First-principles data

Compound & Case & Theory & Remark & Result \\
\hline
RuCp2 adsorbed on Ru(10-15) precovered with 1.8 (Cp) per nm² & 1.69 nm² cell & rev-vdW-DF2 & this method missed its lab check on clean surfaces; an adsorbate's ring lies on the surface, and has nearly left its metal; an adsorbed state may be short-lived; it binds differently on the clean surface & coverage-induced change in adsorption energy from the clean surface (positive if weaker) 0.81 eV \\
bare (110)-oriented tungsten surface & C atom (in CH3N; bonded to 3 H and N) of the adsorbed product of the step NMe2* → NMe* + CH3* (earlier: NMe2 is adsorbed alone), coverage 0.88 per nm² & r2SCAN ΔSCF on r2SCAN+rVV10 geometries & its lab check passed, but had no case like this; the product may have lower forms & C 1s BE (vs. E$_F$, one-point calibration to experiment) 285.22 eV \\